When a Si dangling bond (backed by three O) with added SH near the interface of SiO2 on the polar faces of 4H-SiC (4.6 Å into the amorphous SiO2 from interface 1, the Si face, (0001), of 4H-SiC against SiO2) is calculated with r2SCAN (remark: one site in one model; this method missed its lab check), the equilibrium S-H bond length, charge state 0 is 1.341 Å, the ωe of the S-H stretch, charge state 0 is 2704 1/cm, the anharmonic sulfur-hydrogen stretching wavenumber, charge 0 is 2613 1/cm, the harmonic S–²H stretching frequency, charge state 0 is 1942 1/cm and the anharmonic S–D stretching-mode wavenumber (q = 0) is 1894 1/cm.
When gaseous H2S2⁺ (doublet, cation of: disulfane) is calculated with ωB97X-D3(BJ), the S-H bond distance is 1.351 Å and the sulfur–sulfur distance is 1.975 Å.
When gaseous H2S2 (name: disulfane) is calculated with ωB97X-D3(BJ), the S-H bond distance is 1.342 Å and the sulfur–sulfur distance is 2.045 Å.
We ran ωB97X-D3(BJ) on gaseous H2S2⁻ (doublet, anion of: disulfane) and found that its S-H bond distance is 1.337 Å and its sulfur–sulfur distance is 2.737 Å.
When a Si dangling bond (backed by three Si, a model of the Pb1 centre) with added SH near the interface of SiO2/Si(001) (0.7 Å on the silicon side of interface no. 2) is calculated with r2SCAN (remark: one site in one model; this method missed its lab check), the equilibrium S-H bond length, charge state 0 is 1.341 Å, the ωe of the S-H stretch, charge state 0 is 2679 1/cm, the anharmonic sulfur-hydrogen stretching wavenumber, charge 0 is 2579 1/cm, the harmonic S–²H stretching frequency, charge state 0 is 1924 1/cm and the anharmonic S–D stretching-mode wavenumber (q = 0) is 1872 1/cm.